Formula; Space group; System; Method; Result
In3Y4BN8; P3m1; at 5 GPa; HLE17; calculated direct band gap 0.572 eV
hexagonal SnMg₂F₆; P6̄2m; -0.5% uniaxial strain along [0001]; DFT-PBEsol; "a-axis length 5.108 Å; c lattice constant 5.380 Å; ρ_calc 3.843 g/cm^3; average distance from each atom to its closest neighbor 2.053 Å; shortest Sn nearest-neighbour distance 2.439 Å; maximum first-shell bond length around tin 2.439 Å"
tetragonal FeCo₄In₅; P4/mmm; +1.6% uniaxial strain along [110]; DFT-PBEsol; atomic volume 15 A^3/atom
Mo2VSe2Te4; P3m1; +2% biaxial strain in the (0001) plane; r²SCAN+rVV10; "a-axis length 3.552 Å; c lattice constant 20.76 Å; ρ_calc 6.672 g/cm^3; average distance from each atom to its closest neighbor 2.667 Å; shortest Mo nearest-neighbour distance 2.719 Å; maximum first-shell bond length around molybdenum 2.727 Å"
tetragonal SrMgPd₂Cd; I4̄m2; -; DFT-PBEsol; electronic density of states near the Fermi level (within about 0.2 eV) 0.379 states/eV per atom
tetragonal YCrRh₆; P4/mmm; -; MS0; calculated VBM–CBM gap 0.0 eV
Ga8N3As4Sb; P3m1; -; hybrid DFT (HSE06); electronic density of states near the Fermi level (within about 0.4 eV) 0.062 states/eV per atom
orthorhombic NbMoO₅; Amm2; at 2 GPa; MS1; calculated VBM–CBM gap 0.0 eV